Computed values

When TlSbS2 (C2/c) is calculated with r2SCAN, averaged at 300 K, the average effective mass of holes is 0.55 m_e.